Simulation summary

We ran r²SCAN on Ni$_3$FeAl$_4$ [P4/mmm] and found that its lowest zone-centre optic mode frequency (negative when imaginary) is 128.7 cm^-1.

We ran r²SCAN on ZrAuMg4 [P6/mmm] and found that its lowest zone-centre optic mode frequency (negative when imaginary) is -96.64 cm^-1.

When Ga2Al3P4As [Imm2] (+1.2% biaxial strain in the (010) plane) is calculated with LDA, the calculated energy gap is 1.26 eV.

We ran PBEsol on MgHgSi2P4 [I-4] and found that its atomic volume is 20.8 Å³ per atom.

We ran r²SCAN on GePbCSn [P$\bar{4}$m2] and found that its N(E) within ~0.2 eV of E$_F$ is 0.179 states/eV per atom.

When Y$_3$Ag$_4$InO$_8$ [R$\bar{3}$m] is calculated with MACE-MPA-0 (machine-learned potential), the atomic volume is 16.8 Å³ per atom.

When Sc$_4$PdNi$_2$Cu [R$\bar{3}$m] ([0001]–[1$\bar{1}$00] shear strain: +4.5%) is calculated with r2SCAN+SOC, the N(E) within ~0.2 eV of E$_F$ is 0.636 states/eV per atom, the strain energy is 5.092 meV atom⁻¹ and the shearing stress (τ) is 2.150 GPa.

We ran LDA on PbWF6 [Fm-3m] and found that its atomic volume is 20.4 Å³ per atom.

We ran PBEsol on PdAl$_3$ [P2$_1$/m] and found that its N(E) within ~0.2 eV of E$_F$ is 0.307 states/eV per atom.

When Y$_2$ScAlO$_6$ [C2/m] is calculated with PBEsol, the v$_t$ (polycrystal) is 3.865 km s⁻¹ and the θ$_D$^el is 576.1 K.

When Ga$_2$Al$_2$PBi$_3$ [R3m] (lattice parameters set to Ga$_2$Al$_2$PSb$_3$ values) is calculated with LDA, the N(E) within ~0.2 eV of E$_F$ is 0.075 states/eV per atom.

When Fe$_7$Ni [Im$\bar{3}$m] is calculated with HSE06, the formation enthalpy is -0.09 eV/atom.

We ran PET-OMAD-S (machine-learned potential) on SrBePH [P3m1] and found that its elastic stiffness c44 is 58.49 GPa, its ν$_H$ is 0.189, its longitudinal sound velocity v$_l$ (polycrystalline) is 6.043 km s⁻¹, its v$_t$ (polycrystal) is 3.743 km s⁻¹ and its θ$_D$^el is 501.1 K.

When VAl [Cmcm] is calculated with rSCAN (remark: doubtful: it includes the strain energy of another functional's geometry), the energy difference ΔE with respect to the Cmmm phase is 110.5 meV atom⁻¹.

We ran OFR2 on YZn$_2$ [Imma] and found that its calculated energy gap is 0.00 eV.

When CaCd$_3$Zn [I4mm] is calculated with r²SCAN, the N(E) within ~0.2 eV of E$_F$ is 0.456 states/eV per atom, the direction-averaged ω$_p$ is 6.993 eV, the basal-plane Drude plasma energy ħω_p is 6.955 eV, the product of resistivity and electron mean free path, averaged over directions is 10.06 10⁻¹⁶ Ω m², the ρλ perpendicular to the c-axis is 9.980 10⁻¹⁶ Ω m² and the ρλ along the c-axis is 10.22 10⁻¹⁶ Ω m².